Calculated properties

InGaAs2, recoiling In atom, CuAu-ordered zinc blende structure, bonded to 4 As, 144-atom cell at 0 K, kicked along [1 0.68 -0.52], 62° from pointing at a bonded neighbour, on a line that passes 1.3 Å from the As atom 4.7 Å ahead, one trajectory after a recoil of 10.9 eV / PBEsol on r2SCAN geometries (remark: not checked against measurements) / E_stored (relaxed defect configuration) 4.10 eV
aluminum antimonide [F-43m, cubic], recoiling Sb atom, single 14.3 eV recoil along [0.17 -1 0.01] in a 144-atom cell at 0 K, 4-fold Al coordination, launched 48° from the vector to a bonded neighbour, initial line of flight passing 1.8 Å from the Al atom 4.8 Å ahead / DFT-r2SCAN (remark: not checked against measurements) / E_stored (relaxed defect configuration) 7.14 eV
Sb2Te3, recoiling Te atom, tetradymite structure, bonded to 6 Sb, 140-atom cell at 0 K, at r2SCAN+rVV10's lattice, kicked about 3° off [10-10], 36° from pointing at a bonded neighbour, on a line that passes 1.9 Å from the Sb atom 2.6 Å ahead, one trajectory after a recoil of 10.9 eV / DFT-r2SCAN (remark: not checked against measurements) / E_stored (relaxed defect configuration) 1.12 eV
WSe2, recoiling Se atom, 2H polytype, bonded to 3 W, 150-atom cell at 0 K, at r2SCAN+rVV10's lattice, kicked along [-1 0.24 0.76 0.03], 38° from pointing at a bonded neighbour, on a line that passes 1.0 Å from the Se atom 3.1 Å ahead, one trajectory after a recoil of 27.1 eV / RPBE on r2SCAN geometries (remark: not checked against measurements) / E_stored (relaxed defect configuration) 6.68 eV
BN, recoiling B atom, hexagonal BN structure, bonded to 3 N, 192-atom cell at 0 K, at r2SCAN+rVV10's lattice, kicked about 3° off [11-20], 33° from pointing at a bonded neighbour, on a line that passes 0.1 Å from the B atom 2.5 Å ahead, one trajectory after a recoil of 81 eV / DFT-r2SCAN (remark: not checked against measurements) / E_stored (relaxed defect configuration) 11.16 eV